tetragonal Ga2Ti (I41/amd, #141), (116) face, terminated by Ga2Ti over Ga2Ti
functional: r2SCAN
surface energy: 1.3 J/m²

tetragonal Hf2Ge (I4/mcm, #140), (101) face, terminated by Hf over Ge
functional: r2SCAN
outer atoms move out from slab middle (Hf): -0.17 Å